DFT results

Cu(111) (clean surface), reaction HfI4 → HfI3* + I* at a full inhibitor layer of pyridine (bound by pyridine → C5H4N* + ½ H2; 4.7 per nm²), supercell area 1.48 nm², p_gas = 10 Pa by transition-state theory on rev-vdW-DF2//r2SCAN+rVV10 (remark: not checked against measurements; the inhibitors move aside, over an unknown barrier; with estimated vibrations) -> Ea(from adsorbed state, 250 °C) in the Arrhenius rate law 1.16 eV, lg(k/s⁻¹) for the reaction starting from the adsorbed state, 250 °C 1.6, log10 kr (reverse reaction, kr in s⁻¹) at 250 °C 10.7, log10(forward TOF / s⁻¹) at 250 °C, without the back reaction -7.9
α-cristobalite SiO2(101) with 4.9 Q³ silanols/nm², C atom (in a molecule with no bond to the surface; bonded to H, O and 2 C) of intact adsorbed iPrOH, θ = 0.61 nm⁻² by HSE06 ΔSCF on r2SCAN+rVV10 geometries (remark: its lab check passed, but had no case like this) -> carbon 1s ionisation energy referred to the adsorbate-free surface's vacuum level after calibration against a single measured line 292.57 eV
excess Ru atom in non-crystalline Ta3N5, energetically preferred site of each cell, arithmetic mean over cells by DD-PBE0 on r2SCAN geometries (remark: not checked against measurements; a learned potential made the glass; charge or spin leaves the guest in some cells) -> (2+/+) defect level above the top of the valence band 1.55 eV, (+/0) defect level above the top of the valence band 1.66 eV
interstitial O in amorphous In-Ga-Zn oxide (In:Ga:Zn = 4:1:1), at a site where it rests at charge 0 as a peroxide ion, with O bonded to In at 2.32 Å, In at 2.35 Å, Zn at 2.49 Å, and O bonded to In at 2.24 Å, In at 2.27 Å, In at 2.62 Å, Fermi level at the conduction band minimum, against ½O2 by DFT (r2SCAN) (remark: a learned potential made the glass; not checked against measurements, and a related check on crystals missed; one site in one model; includes a lasting rearrangement of the glass) -> energy required to form the defect in charge state 0 0.32 eV, energy required to form the defect in charge state -2 -0.39 eV
low-density amorphous InGaZnO4 (5.53 g/cm³), Ga atom (bonded to 4 O; 3.55 Å from the defect) at an O vacancy holding one H (charge -1; as H on metal; the missing O was bonded to 2 In and 1 Ga; nearest metals Ga at 2.0 Å, In at 2.6 Å, In at 2.9 Å, Ga at 2.9 Å and Zn at 3.3 Å) by LAK on r2SCAN geometries (remark: such values missed their lab check; a learned potential made the glass; metals trap two of the electrons, and in HSE06 such forms are almost never as stable as charge +1) -> ⁷¹Ga quadrupolar coupling constant C_Q 21.8 MHz
Cl atom at the [1-100]-axis symmetric tilt grain boundary on the (11-21) plane of hcp Ru, area per solute atom of 0.84 nm² by RPBE (remark: only its sign in r2SCAN was checked against measurements) -> effect of solute on work of separation, per solute atom, Rice-Wang (positive = cohesion-enhancing, negative = embrittling), ground-state solute site on either fracture surface -5.42 eV
the reaction CH3C(O)CC(CH3)O* → CH3C(O)CC(CH2)O* + H* on Mo(110) by harmonic transition-state theory on RPBE//rev-vdW-DF2 -> log10 k_fwd (s⁻¹) at 200 °C 4.6, log10 k_fwd (s⁻¹) at 300 °C 6.0, log10 k_fwd (s⁻¹) at 400 °C 6.9, log10 of the reverse rate constant in s⁻¹ at 300 °C, per site at unit coverages 5.6
gas-phase formation of a rearranged OAc⁺ ion via e⁻ + TaCl4(OAc) → TaCl4 + OAc⁺ + 2e⁻ by ωB97M-V//ωB97X-D3(BJ) (remark: not checked against measurements) -> thermodynamic energy threshold E_thr at 0 K 11.92 eV
CF adsorbed on amorphous HfO2 with 6.7 OH per nm², coverage 0.84 per nm², intact by RPBE-D3//r2SCAN+rVV10 (remark: not checked against measurements; one small patch, and a learned potential made the glass; at best metastable, as a reacted form is lower in r2SCAN+rVV10; a bond of the surface opens) -> adsorption energy (negative if bound) -2.17 eV
Si0.5Ge0.5(100) (2×1) reconstruction with one F on each atom of the dimers, etch step H(g) → H (on its neighbour Si), with the surface's Ge-Si parted (the first reaction of H• near the Ge-Si dimer bond of (*Si)2(*SiF)GeF), initial Si site coordination: 1 F at 1.59 Å + 3 Ge at 2.38/2.39/2.46 Å, A_cell = 1.22 nm² by HSE06-D3(BJ)//r2SCAN+rVV10 with a ωB97M-V cluster correction (remark: not checked against measurements; its electronic state is in doubt; one random arrangement of the alloy) -> ΔE from the separated reactants to the product -1.33 eV
adsorbed CHNH2 on N/Ti-terminated TiN(100) by optB88-vdW//rev-vdW-DF2 (remark: the same calculation in rev-vdW-DF2 missed its lab check) -> E_f [CH4(g)/NH3(g)/H2(g) reference] 1.79 eV
ZrCl4 on the fluorinated (111) surface of bixbyite Y2O3 carrying 3.1 bridging F atoms per nm², coverage 0.52 per nm², reacted: split into ZrCl3 (on O and Y) and Cl (on Y), 1 Zr-Cl bond opened by rev-vdW-DF2//r2SCAN+rVV10 (remark: not checked against measurements; other products may be lower) -> reactive adsorption energy E_ads vs. gas-phase adsorbate (more negative = stronger binding) -3.04 eV
SiF3I_ads → SiF2I_ads + F_ads on silicon-terminated TaSi2(10-12) by optB88-vdW//rev-vdW-DF2 (remark: not checked against measurements) -> reaction energy for separately adsorbed reactants and products -0.55 eV
the transition state of the gas-phase protolysis Rh(CH2CHCH2)3 + H2O2 → Rh(CH2CHCH2)2(OOH) + CH3CHCH2, singlet path by ωB97X-D3(BJ) -> length of the forming H–C bond 1.37 Å, Mayer bond order between the bond-forming H and C atoms 0.55
Y2Ir3Si5 in Ibam, geometry optimized at the r²SCAN level, axis convention c < a < b by DFT-PBEsol -> ρ₀λ product along a (constant mean free path approximation) 35.8 ×10⁻¹⁶ Ω m², b-axis ρ₀λ figure of merit in the constant-mean-free-path approximation 31.3 ×10⁻¹⁶ Ω m², ρλ along the c axis at constant λ 22.7 ×10⁻¹⁶ Ω m², resistivity times electron mean free path (same λ for all states, from the directional mean of the conductivity) 28.9 ×10⁻¹⁶ Ω m²
monoclinic gallium sesquioxide, Nb substitutional on Ga, octahedral Ga site, +2 charge state, free-carrier scattering neglected, defect concentration 1×10²⁰ cm⁻³ by HSE06 (partly with r2SCAN force constants) + T-matrix and Boltzmann transport (remark: the same calculation in r2SCAN missed its lab check on dopants that give free carriers; the defect's scattering is probably a little low; the longest shear waves are probably too slow) -> average phonon-defect scattering rate at 1 THz due to force-constant changes only 0.97 ns⁻¹